Relaxed structures from a DFT study of these cases:
- C on O's site with added H near the interface of amorphous Al2O3 on bixbyite In2O3(001)
- C on O's site near the interface of amorphous Al2O3 on bixbyite In2O3(001)

They can include metastable forms and reference structures, such as a clean host or a free molecule. Learned potentials proposed many of the starting structures, and made any amorphous part.

A periodic cell (Al44CHIn48O137, charge +3), relaxed in r2SCAN:
231
Lattice="10.1571 0 0 0 10.1571 0 0 0 26.5713" pbc="T T T"
O 6.495 4.03 0.125
O 1.983 4.547 0.273
O 3.882 9.489 0.338
In 0.072 5.03 0.936
In 2.69 7.776 0.873
In 0.21 9.822 0.996
In 7.886 2.709 1.052
In 7.571 7.769 1.068
In 5.3 0.599 1.202
In 2.716 2.797 1.209
In 5.316 5.426 1.194
O 9.306 1.235 2.035
O 1.17 6.42 2.122
O 6.303 9.117 2.097
O 4.213 4.056 2.287
O 3.991 6.806 2.301
O 8.787 4.156 2.426
O 9.052 8.656 2.434
O 1.709 9.144 2.369
O 6.778 6.348 2.477
O 3.69 1.334 2.55
O 6.52 1.761 2.61
O 1.475 3.58 2.758
In 7.821 0.121 3.247
In 2.648 5.269 3.236
In 9.956 2.667 3.544
In 0.462 7.761 3.58
In 5.513 7.79 3.576
In 4.941 2.658 3.742
In 2.664 0.092 3.904
In 7.844 5.265 3.956
O 1.257 1.586 4.696
O 4.013 8.706 4.749
O 8.725 1.274 4.81
O 6.479 3.732 4.772
O 9.117 6.816 4.791
O 6.783 9.235 4.828
O 1.754 6.305 4.867
O 3.701 4.114 5.029
O 9.279 4.029 5.229
O 6.336 6.521 5.167
O 1.238 9.059 5.182
O 4.032 1.342 5.295
In 2.449 2.698 5.936
In 0.079 0.443 6.132
In 7.819 2.708 6.11
In 5.3 5.011 6.098
In 2.674 7.731 6.146
In 0.164 5.599 6.184
In 7.753 7.818 6.151
In 5.22 9.973 6.157
O 6.375 1.4 7.131
O 1.431 4.053 7.234
O 9.142 9.137 7.177
O 4.075 6.25 7.285
O 1.6 1.245 7.496
O 6.833 4.291 7.46
O 8.736 6.393 7.532
O 3.598 9.117 7.521
O 9.052 1.77 7.632
H 3.73 1.87 7.554
O 1.291 6.871 7.626
O 6.37 8.771 7.597
In 7.726 0.159 8.398
C 4.062 2.342 8.493
In 2.526 5.423 8.558
In 0.465 2.689 8.754
In 6.09 2.868 8.758
In 4.861 7.825 8.771
In 9.874 7.812 8.762
In 2.412 10.113 8.981
In 7.809 5.368 9.121
O 3.627 1.768 9.51
O 9.105 3.68 9.862
O 6.396 6.879 9.865
O 1.247 8.678 9.946
O 6.711 1.278 9.981
O 1.701 4.117 9.998
O 3.611 6.495 10.001
O 8.681 9.246 9.951
O 1.229 1.342 10.343
O 4.017 9.321 10.285
O 6.484 4.158 10.363
O 9.194 6.474 10.353
In 5.239 5.637 11.328
In 5.205 0.487 11.436
In 7.822 2.738 11.378
In 0.106 4.915 11.356
In 7.72 7.807 11.351
In 2.688 7.891 11.392
In 0.078 10.007 11.37
In 2.539 2.68 11.474
O 4.092 4.022 12.092
O 1.228 6.464 12.349
O 6.279 9.117 12.288
O 9.165 1.39 12.416
O 6.4 1.827 12.638
O 6.792 6.364 12.633
O 3.62 1.309 12.749
O 8.746 4.152 12.679
O 4.033 6.89 12.703
O 9.087 8.778 12.684
O 1.668 9.24 12.683
O 1.292 3.692 12.799
In 2.71 5.307 13.406
In 7.663 0.134 13.516
In 4.921 2.752 13.893
In 0.398 7.736 13.868
In 9.961 2.747 14.016
In 5.505 7.728 14.015
In 7.85 5.324 14.213
In 2.54 0.074 14.343
O 3.763 4.22 14.782
O 8.898 7 14.892
O 6.971 8.95 14.932
O 4.156 9.062 14.986
O 1.055 1.429 15.095
O 6.697 3.573 15.098
O 8.674 1.146 15.222
O 5.815 1.224 15.17
O 2.144 6.322 15.244
O 6.06 6.115 15.277
O 9.312 4.189 15.381
O 1.098 8.936 15.455
Al 7.237 2.011 15.816
Al 8.013 8.087 16.003
Al 4.787 0.141 16.097
Al 10.141 0.182 16.138
O 3.348 1.187 16.221
Al 6.048 4.734 16.322
Al 3.061 4.918 16.296
O 1.588 3.882 16.409
Al 1.697 7.287 16.718
Al 1.924 2.112 16.76
Al 0.044 4.775 16.775
O 9.141 9.077 16.958
O 4.616 4.074 17.104
O 0.124 6.51 17.212
O 7.486 4.864 17.418
O 7.064 7.583 17.374
O 0.642 1.092 17.552
O 7.284 2.073 17.563
O 2.878 6.121 17.642
O 5.588 9.899 17.579
O 1.473 8.514 18.03
O 9.778 3.933 18.358
Al 7.593 6.308 18.436
Al 9.877 8.137 18.397
O 2.454 2.797 18.472
Al 8.015 3.446 18.465
Al 4.176 3.213 18.58
Al 5.866 8.301 18.591
Al 6.507 0.819 18.727
O 4.149 8.019 18.978
Al 0.761 0.711 19.3
O 5.008 1.816 19.374
Al 1.108 3.584 19.406
Al 3.441 6.266 19.397
O 6.194 6.595 19.407
Al 2.6 8.726 19.37
O 8.907 6.95 19.466
O 6.823 9.415 19.605
O 9.752 9.537 19.63
O 6.925 3.927 19.733
O 4.29 4.585 19.657
O 2.463 0.279 19.77
O 7.724 1.47 20.015
O 0.312 2.19 20.202
O 2.115 7.3 20.276
O 1.899 4.824 20.364
Al 5.944 5.321 20.616
Al 8.239 9.847 20.665
Al 3.941 1.024 20.775
Al 6.499 2.577 20.921
O 4.301 6.282 21.218
Al 8.573 6.792 21.271
Al 3.675 4.255 21.434
O 3.11 2.482 21.523
Al 9.289 2.282 21.6
Al 1.663 6.177 21.638
O 5.55 1.226 21.725
O 5.447 3.95 21.794
O 7.309 5.691 21.751
O 7.904 8.382 21.796
O 3.746 9.501 21.77
O 9.164 0.549 22.026
O 10.059 6.122 22.015
O 7.774 2.963 22.103
Al 3.998 7.733 22.195
O 0.176 3.391 22.552
Al 1.861 2.856 22.843
O 2.553 4.676 22.797
O 2.401 7.359 22.85
O 1.497 0.977 22.945
Al 6.936 4.243 23.074
Al 2.939 0.001 23.196
Al 6.942 8.306 23.324
Al 0.014 0.076 23.386
Al 9.952 4.961 23.407
Al 5.734 1.192 23.467
O 5.221 7.75 23.497
O 0.118 8.568 23.934
O 6.901 10.027 23.969
O 4.114 0.927 24.123
O 6.174 2.732 24.16
O 8.427 4.673 24.171
O 6.106 5.386 24.168
O 7.945 7.38 24.417
Al 1.756 7.712 24.513
O 1.717 3.121 24.636
O 0.847 5.871 24.586
O 2.491 9.36 24.656
O 9.51 1.047 24.784
Al 4.84 6.397 24.871
Al 2.356 4.859 25.113
Al 7.485 5.804 25.228
Al 7.931 0.357 25.346
O 4.14 4.625 25.405
O 3.14 6.836 25.428
Al 9.45 7.772 25.353
Al 0.49 2.238 25.559
Al 5.288 3.287 25.561
Al 3.235 0.481 25.732
O 6.029 6.763 26.278
O 0.868 8.069 26.317
O 8.611 9.146 26.28
O 4.235 2.027 26.435
O 1.605 1.168 26.545
O 6.961 1.172 26.507
O 9.621 3.233 26.537
O 8.785 6.348 26.514

A periodic cell (Al44CHIn48O137, charge +4, net moment 1 μB), relaxed in r2SCAN:
231
Lattice="10.1571 0 0 0 10.1571 0 0 0 26.5713" pbc="T T T"
O 6.708 4.121 0.05
O 2.142 4.531 0.193
O 3.922 9.37 0.306
In 0.177 5.029 0.829
In 2.675 7.713 0.886
In 0.242 9.774 1.008
In 7.993 2.721 1.097
In 5.309 5.394 1.132
In 7.614 7.728 1.105
In 5.301 0.524 1.225
In 2.773 2.753 1.177
O 9.365 1.218 2.031
O 1.231 6.368 2.083
O 6.339 9.09 2.094
O 4.285 3.996 2.24
O 4.017 6.765 2.288
O 8.908 4.164 2.412
O 9.099 8.627 2.432
O 1.747 9.11 2.389
O 6.782 6.301 2.451
O 3.725 1.288 2.554
O 6.572 1.735 2.551
O 1.574 3.511 2.749
In 7.849 0.097 3.236
In 2.716 5.226 3.244
In 10.053 2.668 3.574
In 0.512 7.705 3.574
In 5.533 7.756 3.581
In 5.023 2.638 3.722
In 2.712 0.093 3.944
In 7.884 5.24 3.924
O 8.765 1.286 4.74
O 6.55 3.71 4.745
O 1.784 6.305 4.839
O 9.142 6.801 4.771
O 4.047 8.697 4.76
O 6.824 9.202 4.81
O 1.346 1.609 4.908
O 3.782 4.149 4.976
O 6.366 6.492 5.144
O 9.324 4.021 5.199
O 1.275 9.054 5.169
O 4.147 1.353 5.272
In 0.006 0.347 6.008
In 2.648 2.763 6.018
In 7.913 2.72 6.123
In 5.362 4.995 6.112
In 0.175 5.597 6.181
In 2.716 7.717 6.162
In 7.754 7.77 6.164
In 5.269 9.968 6.176
O 6.596 1.323 7.055
O 1.415 4.08 7.221
O 9.156 9.086 7.155
O 4.079 6.236 7.268
O 6.827 4.171 7.449
O 9.404 1.683 7.532
O 8.724 6.343 7.529
O 3.576 9.146 7.539
O 1.28 6.892 7.587
O 6.371 8.739 7.592
O 2.825 1.856 7.961
In 7.794 0.121 8.4
In 5.886 2.685 8.636
In 2.478 5.474 8.576
C 3.759 2.509 8.807
In 0.488 2.806 8.812
In 4.864 7.798 8.783
In 9.889 7.772 8.786
H 3.365 3.502 9.052
In 7.744 5.3 9.112
In 2.603 0.014 9.158
O 9.042 3.673 9.835
O 6.772 1.249 9.911
O 6.388 6.84 9.858
O 1.293 8.693 9.911
O 8.704 9.198 9.934
O 3.801 1.793 10.025
O 3.602 6.467 10.003
O 1.606 4.206 10.053
O 1.173 1.331 10.232
O 6.361 4.076 10.259
O 9.155 6.448 10.341
O 4.082 9.212 10.334
In 7.762 2.736 11.314
In 5.229 5.59 11.328
In 7.689 7.797 11.346
In 0.063 10.004 11.342
In 5.185 0.54 11.397
In 0.049 4.934 11.402
In 2.671 7.863 11.411
In 2.515 2.667 11.525
O 4.052 4.045 12.157
O 6.265 9.144 12.256
O 9.146 1.397 12.374
O 1.202 6.471 12.371
O 6.372 1.848 12.608
O 6.772 6.355 12.626
O 8.689 4.136 12.674
O 4.02 6.884 12.71
O 9.068 8.776 12.664
O 1.65 9.261 12.661
O 3.591 1.312 12.836
O 1.26 3.693 12.823
In 2.692 5.313 13.433
In 7.642 0.153 13.475
In 4.895 2.78 13.883
In 0.374 7.76 13.867
In 9.912 2.746 14.012
In 5.473 7.756 14.001
In 7.837 5.338 14.22
In 2.511 0.103 14.341
O 3.798 4.285 14.827
O 8.89 7.01 14.912
O 6.949 8.975 14.899
O 4.123 9.084 15.012
O 1.032 1.465 15.12
O 6.682 3.596 15.085
O 8.647 1.165 15.2
O 5.785 1.263 15.156
O 6.06 6.156 15.285
O 2.096 6.341 15.253
O 9.316 4.21 15.396
O 1.073 8.967 15.448
Al 7.215 2.032 15.805
Al 7.978 8.113 15.975
Al 4.748 0.199 16.081
Al 10.116 0.213 16.139
O 3.317 1.225 16.278
Al 6 4.744 16.292
Al 3.065 4.972 16.318
O 1.599 3.934 16.462
Al 1.702 7.343 16.706
Al 1.886 2.15 16.786
Al 0.044 4.809 16.795
O 9.102 9.1 16.944
O 4.602 4.102 17.154
O 0.146 6.543 17.262
O 7.455 4.885 17.391
O 7.024 7.631 17.362
O 5.617 9.984 17.53
O 0.588 1.133 17.569
O 7.289 2.114 17.556
O 2.997 6.244 17.611
O 1.422 8.581 17.999
O 9.768 3.985 18.404
Al 7.456 6.316 18.407
Al 9.825 8.139 18.361
O 2.4 2.829 18.535
Al 8.002 3.498 18.452
Al 5.852 8.427 18.497
Al 4.124 3.237 18.607
Al 6.506 0.873 18.709
O 4.163 8.214 18.962
Al 0.712 0.731 19.306
Al 3.755 6.418 19.309
O 5.946 6.523 19.263
Al 2.559 8.773 19.309
O 4.987 1.844 19.382
Al 1.074 3.599 19.493
O 8.761 6.959 19.452
O 6.811 9.439 19.58
O 9.723 9.528 19.639
O 6.892 3.965 19.723
O 4.18 4.596 19.714
O 2.412 0.3 19.781
O 7.694 1.486 20.01
O 2.165 7.268 20.138
O 0.265 2.194 20.247
Al 5.871 5.301 20.611
Al 8.21 9.884 20.648
O 1.794 4.72 20.669
Al 3.91 1.023 20.758
Al 6.481 2.581 20.899
O 4.348 6.339 21.213
Al 8.467 6.814 21.25
O 3.079 2.436 21.545
Al 3.601 4.238 21.498
Al 1.503 6.316 21.452
O 5.54 1.209 21.71
Al 9.296 2.305 21.664
O 5.414 3.934 21.79
O 7.181 5.756 21.772
O 7.87 8.417 21.79
O 3.706 9.489 21.761
O 9.118 0.565 22.05
O 9.955 6.151 21.986
O 7.77 3.023 22.07
Al 3.952 7.739 22.17
O 0.196 3.377 22.666
O 2.328 7.285 22.761
Al 1.901 2.796 22.928
O 1.465 0.924 22.977
Al 6.838 4.23 23.056
O 2.819 4.467 23.103
Al 2.916 10.131 23.19
Al 6.955 8.341 23.319
Al 10.131 0.043 23.386
Al 5.706 1.17 23.44
Al 9.882 4.967 23.397
O 5.209 7.833 23.478
O 0.071 8.526 23.931
O 6.891 10.037 23.989
O 4.105 0.872 24.133
O 6.18 2.712 24.12
O 8.311 4.708 24.13
O 5.898 5.347 24.248
O 7.853 7.336 24.439
O 0.851 5.789 24.548
Al 1.714 7.605 24.469
O 2.519 9.238 24.617
O 1.792 2.971 24.718
O 9.505 1.012 24.806
Al 4.898 6.692 24.86
Al 2.482 4.751 24.952
Al 7.42 5.71 25.332
O 3.175 6.701 25.317
Al 9.384 7.766 25.349
Al 7.908 0.389 25.361
Al 0.528 2.146 25.577
O 4.313 4.432 25.612
Al 3.244 0.372 25.722
Al 5.523 3.048 25.695
O 6.026 6.816 26.294
O 0.862 7.998 26.293
O 8.571 9.16 26.297
O 6.904 1.341 26.419
O 4.287 1.91 26.467
O 9.705 3.218 26.521
O 8.793 6.328 26.503
O 1.634 1.057 26.56

A periodic cell (Al44CHIn48O137, charge +4, net moment 1 μB), relaxed in r2SCAN:
231
Lattice="10.1571 0 0 0 10.1571 0 0 0 26.5713" pbc="T T T"
O 6.673 4.093 0.057
O 2.131 4.534 0.183
O 3.903 9.354 0.312
In 0.168 4.972 0.903
In 2.651 7.688 0.887
In 0.213 9.756 1.015
In 7.945 2.692 1.102
In 5.285 5.371 1.143
In 7.606 7.703 1.121
In 5.283 0.503 1.24
In 2.742 2.741 1.174
O 9.309 1.191 2.034
O 1.203 6.37 2.094
O 6.329 9.068 2.108
O 4.246 3.975 2.253
O 3.992 6.736 2.286
O 8.828 4.131 2.432
O 1.718 9.079 2.371
O 3.689 1.271 2.548
O 6.759 6.273 2.46
O 9.076 8.607 2.451
O 6.534 1.712 2.588
O 1.452 3.565 2.647
In 2.675 5.2 3.248
In 7.837 0.079 3.274
In 9.98 2.64 3.561
In 0.488 7.698 3.6
In 5.515 7.726 3.579
In 4.953 2.604 3.741
In 2.674 0.039 3.914
In 7.845 5.215 3.956
O 1.281 1.561 4.683
O 4.021 8.657 4.734
O 8.743 1.235 4.82
O 6.474 3.68 4.78
O 1.753 6.267 4.847
O 9.132 6.764 4.785
O 6.792 9.185 4.83
O 3.684 4.078 4.99
O 6.365 6.464 5.15
O 9.254 3.984 5.229
O 1.26 9.028 5.19
O 4.063 1.302 5.288
In 2.481 2.633 5.967
In 0.11 0.413 6.147
In 7.809 2.66 6.123
In 5.28 4.988 6.082
In 0.17 5.544 6.196
In 2.688 7.683 6.159
In 7.776 7.764 6.151
In 5.225 9.924 6.161
O 6.37 1.345 7.162
O 1.361 3.992 7.198
O 4.107 6.305 7.223
O 9.187 9.072 7.167
H 4.108 2.951 7.439
O 1.669 1.262 7.494
O 6.695 4.177 7.508
O 8.725 6.32 7.531
O 3.629 9.111 7.504
O 9.072 1.707 7.633
O 1.322 6.789 7.632
O 6.404 8.724 7.586
In 7.77 0.068 8.395
C 3.729 3.34 8.451
In 2.609 5.342 8.569
In 4.877 7.807 8.749
In 0.454 2.703 8.756
In 6.127 2.659 8.808
In 9.929 7.748 8.765
In 2.525 0.029 8.962
In 7.76 5.308 9.112
O 3.832 2.419 9.307
O 9.033 3.628 9.841
O 6.403 6.853 9.863
O 1.3 8.725 9.889
O 8.74 9.203 9.947
O 6.742 1.145 10.028
O 1.576 4.168 10.046
O 3.624 6.538 9.995
O 1.381 1.363 10.295
O 6.405 4.075 10.34
O 9.172 6.438 10.336
O 4.046 9.416 10.258
In 5.244 5.652 11.325
In 7.746 7.79 11.346
In 0.135 10.016 11.33
In 7.832 2.737 11.398
In 0.09 4.937 11.381
In 2.692 7.916 11.366
In 5.215 0.475 11.506
In 2.558 2.754 11.455
O 4.096 4.068 12.124
O 1.23 6.499 12.344
O 6.305 9.097 12.294
O 9.226 1.398 12.38
O 6.807 6.354 12.63
O 3.629 1.363 12.749
O 6.43 1.827 12.658
O 8.751 4.153 12.699
O 4.038 6.931 12.697
O 9.121 8.785 12.662
O 1.695 9.272 12.667
O 1.318 3.722 12.834
In 2.713 5.352 13.42
In 7.724 0.13 13.49
In 4.928 2.807 13.879
In 0.415 7.755 13.873
In 9.978 2.78 14.027
In 5.505 7.76 14.012
In 7.866 5.35 14.233
In 2.525 0.122 14.338
O 3.82 4.313 14.806
O 8.91 7.027 14.911
O 6.971 8.993 14.921
O 4.151 9.119 14.978
O 1.056 1.474 15.124
O 6.704 3.612 15.082
O 8.672 1.175 15.203
O 5.786 1.294 15.171
O 2.101 6.361 15.244
O 6.078 6.164 15.293
O 9.332 4.216 15.413
O 1.09 8.984 15.446
Al 7.235 2.042 15.801
Al 7.998 8.117 15.989
Al 4.764 0.211 16.082
Al 10.134 0.215 16.146
O 3.325 1.228 16.273
Al 6.018 4.75 16.299
Al 3.081 4.974 16.311
O 1.616 3.938 16.454
Al 1.713 7.342 16.717
Al 1.901 2.155 16.799
Al 0.059 4.809 16.812
O 9.121 9.103 16.953
O 4.611 4.099 17.144
O 0.159 6.543 17.267
O 7.468 4.885 17.399
O 7.039 7.631 17.368
O 5.623 9.98 17.531
O 0.601 1.137 17.572
O 7.301 2.115 17.553
O 3.009 6.244 17.604
O 1.432 8.584 18.002
O 9.78 3.982 18.412
Al 7.466 6.316 18.416
Al 9.836 8.14 18.373
O 2.41 2.834 18.535
Al 8.01 3.492 18.463
Al 5.858 8.422 18.505
Al 4.136 3.241 18.608
Al 6.512 0.873 18.709
O 4.166 8.21 18.962
Al 0.716 0.728 19.311
Al 3.752 6.417 19.316
O 5.955 6.526 19.268
Al 2.565 8.773 19.318
O 4.992 1.844 19.381
Al 1.082 3.593 19.505
O 8.771 6.959 19.456
O 6.817 9.441 19.581
O 9.729 9.527 19.645
O 6.891 3.964 19.724
O 4.184 4.599 19.712
O 2.418 0.301 19.78
O 7.699 1.489 20.008
O 2.159 7.261 20.13
O 0.267 2.189 20.248
Al 5.871 5.303 20.618
O 1.803 4.72 20.669
Al 8.211 9.88 20.656
Al 3.913 1.02 20.765
Al 6.479 2.579 20.903
O 4.348 6.343 21.211
Al 8.467 6.811 21.256
O 3.074 2.432 21.544
Al 3.598 4.231 21.503
Al 1.502 6.314 21.454
O 5.54 1.205 21.711
Al 9.292 2.3 21.666
O 5.41 3.931 21.79
O 7.182 5.753 21.774
O 7.866 8.412 21.794
O 3.702 9.484 21.762
O 9.953 6.144 21.98
O 9.113 0.561 22.052
O 7.765 3.017 22.073
Al 3.954 7.736 22.183
O 0.192 3.378 22.654
O 2.324 7.286 22.756
Al 1.891 2.79 22.933
O 1.454 0.919 22.974
Al 6.833 4.218 23.068
O 2.813 4.457 23.104
Al 2.906 10.127 23.19
Al 6.954 8.323 23.328
Al 10.121 0.035 23.395
Al 5.702 1.155 23.446
Al 9.873 4.962 23.396
O 5.208 7.819 23.486
O 0.057 8.517 23.931
O 6.886 10.02 23.991
O 4.095 0.865 24.133
O 6.168 2.698 24.125
O 8.307 4.692 24.136
O 5.897 5.332 24.252
O 7.852 7.316 24.445
O 0.843 5.793 24.53
Al 1.704 7.601 24.469
O 2.507 9.234 24.614
O 1.759 2.97 24.718
O 9.486 1 24.81
Al 4.891 6.67 24.868
Al 2.458 4.755 24.95
Al 7.416 5.694 25.343
O 3.165 6.695 25.307
Al 7.897 0.362 25.373
Al 9.383 7.738 25.359
Al 0.503 2.138 25.586
O 4.285 4.427 25.608
Al 3.23 0.36 25.73
Al 5.484 3.042 25.689
O 6.017 6.792 26.303
O 0.855 7.987 26.285
O 8.565 9.134 26.303
O 6.882 1.3 26.432
O 4.266 1.897 26.47
O 9.677 3.195 26.544
O 8.787 6.301 26.519
O 1.612 1.046 26.562

A periodic cell (Al44CHIn48O137, net moment 1 μB), relaxed in r2SCAN:
231
Lattice="10.1571 0 0 0 10.1571 0 0 0 26.5713" pbc="T T T"
O 6.51 4.041 0.095
O 1.984 4.515 0.236
O 3.901 9.472 0.318
In 2.697 7.766 0.927
In 0.112 4.973 1.04
In 0.235 9.827 1.035
In 7.901 2.702 1.087
In 7.618 7.76 1.103
In 5.304 0.585 1.22
In 2.731 2.795 1.211
In 5.363 5.431 1.24
O 9.344 1.246 2.05
O 1.23 6.434 2.117
O 6.328 9.106 2.086
O 4.22 4.038 2.234
O 4.028 6.792 2.308
O 8.782 4.141 2.428
O 9.094 8.655 2.431
O 1.742 9.166 2.38
O 3.673 1.338 2.507
O 6.819 6.346 2.476
O 6.525 1.749 2.592
O 1.415 3.64 2.66
In 7.846 0.124 3.27
In 2.686 5.242 3.318
In 10.03 2.672 3.643
In 0.502 7.755 3.62
In 5.534 7.785 3.615
In 4.928 2.664 3.751
In 2.676 0.149 3.965
In 7.846 5.246 3.991
O 4.01 8.693 4.737
O 8.779 1.266 4.803
O 1.385 1.708 4.834
O 6.473 3.707 4.752
O 9.137 6.815 4.785
O 6.812 9.207 4.807
O 1.739 6.33 4.87
O 3.704 4.144 4.958
O 4.117 1.294 5.207
O 9.234 4.036 5.184
O 6.369 6.483 5.156
O 1.254 9.091 5.175
In 7.814 2.701 6.122
In 5.293 4.981 6.127
In 0.113 0.464 6.162
In 0.161 5.574 6.221
In 2.679 7.742 6.19
In 7.774 7.799 6.166
In 5.237 9.96 6.161
In 2.702 2.649 6.288
O 6.418 1.34 7.073
O 1.138 4.024 7.247
O 4.144 6.396 7.176
O 9.171 9.117 7.173
O 6.871 4.238 7.433
O 8.739 6.393 7.542
O 3.617 9.193 7.521
O 1.509 1.189 7.58
O 9.011 1.737 7.633
O 6.389 8.743 7.586
O 1.372 6.805 7.662
C 3.834 3.285 8.095
In 7.714 0.151 8.382
In 2.701 5.203 8.463
In 5.807 2.796 8.622
In 0.364 2.693 8.74
In 4.841 7.819 8.722
In 9.941 7.784 8.742
In 2.516 0.108 9.017
In 7.765 5.312 9.081
O 3.342 2.321 9.243
H 2.567 2.877 9.504
O 6.378 6.866 9.839
O 6.599 1.296 9.928
O 9.053 3.671 9.89
O 1.264 8.749 9.917
O 8.667 9.246 9.947
O 3.596 6.496 9.968
O 1.64 4.072 10.086
O 6.4 4.112 10.302
O 9.169 6.46 10.339
O 4.006 9.378 10.288
O 1.257 1.353 10.431
In 7.738 2.736 11.305
In 0.078 4.902 11.337
In 5.198 5.609 11.251
In 7.698 7.792 11.29
In 2.655 7.878 11.318
In 0.065 9.999 11.327
In 5.202 0.507 11.419
In 2.494 2.648 11.624
O 4.077 4.011 12.155
O 1.205 6.454 12.345
O 6.261 9.112 12.277
O 9.131 1.384 12.398
O 6.756 6.359 12.613
O 6.397 1.818 12.663
O 8.706 4.124 12.673
O 4.006 6.902 12.681
O 9.061 8.766 12.665
O 1.649 9.211 12.693
O 3.622 1.289 12.85
O 1.27 3.72 12.908
In 2.712 5.328 13.4
In 7.664 0.119 13.472
In 0.369 7.74 13.821
In 4.917 2.771 13.888
In 9.904 2.73 13.991
In 5.496 7.735 13.956
In 7.835 5.331 14.169
In 2.53 0.039 14.336
O 3.788 4.266 14.811
O 8.888 6.995 14.898
O 6.95 8.966 14.925
O 4.14 9.029 15.024
O 1.035 1.411 15.102
O 6.687 3.573 15.107
O 8.654 1.133 15.232
O 5.773 1.24 15.214
O 6.074 6.145 15.28
O 2.12 6.306 15.26
O 9.284 4.18 15.387
O 1.079 8.902 15.473
Al 7.217 2.002 15.81
Al 7.983 8.084 15.982
Al 4.764 0.127 16.107
Al 10.119 0.176 16.126
O 3.32 1.154 16.271
Al 6.019 4.745 16.292
Al 3.036 4.933 16.294
O 1.577 3.876 16.425
Al 1.898 2.095 16.741
Al 0.035 4.784 16.749
Al 1.665 7.315 16.685
O 9.118 9.07 16.956
O 4.61 4.084 17.122
O 0.105 6.516 17.218
O 7.453 4.874 17.415
O 7.051 7.596 17.379
O 0.615 1.085 17.553
O 7.282 2.061 17.568
O 2.844 6.124 17.647
O 5.568 9.888 17.596
O 1.459 8.514 18.039
O 9.755 3.94 18.341
Al 7.994 3.463 18.431
Al 7.585 6.316 18.424
Al 9.863 8.131 18.384
O 2.441 2.778 18.472
Al 4.162 3.196 18.568
Al 5.846 8.289 18.595
Al 6.504 0.806 18.727
O 4.134 7.994 18.99
Al 0.754 0.701 19.289
O 5.003 1.806 19.376
Al 1.091 3.587 19.37
Al 3.36 6.22 19.403
O 6.199 6.591 19.414
Al 2.595 8.716 19.371
O 8.899 6.948 19.464
O 6.81 9.4 19.613
O 9.741 9.53 19.627
O 6.921 3.905 19.728
O 4.283 4.563 19.659
O 2.456 0.271 19.77
O 7.716 1.443 20.032
O 0.304 2.188 20.181
O 1.882 4.869 20.274
O 2.097 7.316 20.301
Al 5.942 5.309 20.605
Al 8.232 9.831 20.668
Al 3.939 1.012 20.772
Al 6.495 2.563 20.919
O 4.288 6.259 21.218
Al 8.572 6.779 21.267
Al 3.694 4.244 21.426
O 3.11 2.479 21.506
Al 9.276 2.265 21.576
Al 1.664 6.164 21.648
O 5.546 1.218 21.727
O 7.314 5.671 21.735
O 5.451 3.939 21.79
O 7.903 8.368 21.799
O 3.748 9.491 21.76
O 9.17 0.535 22.019
O 10.056 6.109 22.006
O 7.77 2.949 22.099
Al 3.999 7.719 22.195
O 0.163 3.386 22.51
O 2.512 4.676 22.711
Al 1.843 2.849 22.811
O 1.502 0.965 22.918
O 2.408 7.354 22.858
Al 6.947 4.233 23.08
Al 2.943 10.148 23.19
Al 6.953 8.291 23.342
Al 0.02 0.069 23.389
Al 9.96 4.948 23.406
Al 5.745 1.182 23.473
O 5.229 7.744 23.483
O 0.122 8.563 23.931
O 6.916 10.021 23.97
O 4.12 0.918 24.105
O 6.18 2.729 24.148
O 8.436 4.66 24.165
O 6.132 5.393 24.152
O 7.961 7.363 24.421
Al 1.768 7.707 24.537
O 1.694 3.131 24.588
O 0.865 5.865 24.553
O 2.501 9.357 24.646
O 9.517 1.054 24.765
Al 4.846 6.363 24.879
Al 2.351 4.862 25.116
O 4.131 4.59 25.294
Al 7.495 5.784 25.259
Al 7.948 0.357 25.358
O 3.152 6.815 25.429
Al 9.462 7.763 25.371
Al 0.497 2.246 25.559
Al 5.293 3.279 25.558
Al 3.247 0.476 25.734
O 6.036 6.739 26.27
O 0.893 8.063 26.301
O 8.63 9.147 26.278
O 4.247 2.016 26.407
O 1.619 1.168 26.51
O 6.967 1.185 26.493
O 9.617 3.234 26.522
O 8.811 6.337 26.519
